Computed values

[PBEsol] Cu5NiCo6 in Pm, #6, Mn(Co) (site 3 of 6), 1 in every 12 substituted: density of states within about 0.4 eV of the Fermi level = 1.037 states/eV per atom, spin polarisation near the Fermi level = -55.95 %, net spin moment of the cell = 21.43 μB, largest spin moment on one atom = 2.728 μB
[r2SCAN] MgZr2Al in I4/mmm: density of states within about 0.4 eV of the Fermi level = 0.816 states/eV per atom
[rev-vdW-DF2] Nb4Ti2N3 in Cm, #8: density of states within about 0.4 eV of the Fermi level = 0.432 states/eV per atom
[HSE03] V2Ti3CN4 in I4mm, #107, neutral Va(N) (site 2 of 4), 50-atom host supercell: density of states within about 0.4 eV of the Fermi level = 0.358 states/eV per atom
[PBEsol] CuAg2 in P-3m1, #164, neutral v(Cu) (12-fold site), 36-atom host supercell: density of states within about 0.4 eV of the Fermi level = 0.282 states/eV per atom
[SOGGA] GaTa4P in P4/mcc, #124, Pb(Ga), 1 in every 4 substituted: density of states within about 0.4 eV of the Fermi level = 0.533 states/eV per atom
[r2SCAN+rVV10] rock-salt chromium(III) nitride, As(Cr), 1 in every 16 substituted (remark: not the ground state): density of states within about 0.4 eV of the Fermi level = 0.191 states/eV per atom, spin polarisation near the Fermi level = 40.79 %, net spin moment of the cell = 43.41 μB, largest spin moment on one atom = 2.601 μB
[PBEsol] AuRh3Y2 in R-3m, #166, In(Au), 1 in every 4 substituted: density of states within about 0.4 eV of the Fermi level = 0.770 states/eV per atom